DFT results

At the DFT-r2SCAN level, a Ga atom (with a share of the trapped electrons; neighbours O at 1.77, 1.89, 1.90 and 1.92 Å; nearest metal Ga at 2.70 Å; 2.16 Å from the defect) at an O vacancy (charge 0; the missing O was bonded to 1 In, 2 Ga and 1 Zn; nearest metals Ga at 1.6 Å, In at 2.1 Å, Ga at 2.2 Å, Zn at 2.5 Å and Ga at 2.9 Å) in reduced-density amorphous InGaZnO4 (ρ = 4.75 g cm⁻³) (remark: not checked against measurements; a learned potential made the glass; with the core hole its sign may differ) shows a Ga 1s BE shift (initial state only) vs. mean Ga BE of the defect-free film of -0.27 eV and an initial-state ΔBE(Ga 1s) vs. the same atom without the defect of 0.06 eV.